Calculated properties

crystal; symmetry; case; method; result
orthorhombic B3Nb2; Cmcm, orthorhombic; (1 0 1) slab; DFT (r2SCAN); work function φ 4.2 eV
Ba2NiScPO3; P4/nmm; -; DFT (PBEsol); net spin moment 0.0 μB per atom
Bi2Ga2Te5; P-3m1; -; DFT (LDA); net spin moment 0.0 μB per atom
orthorhombic Nb5Re; Cmmm, orthorhombic; -; DFT (r2SCAN); ΔHf -0.2 eV atom⁻¹